Q: What does HSE06 hybrid DFT give for SrZn4O5 (No. 12)?
A: The computed E_g is 2.71 eV.

Q: What does PBEsol+DMFT give for a (111)-cut slab of K2VBr6 (about 12 Å thick (on the ordered crystal's own axes))?
A: The computed E_g is 0.00 eV.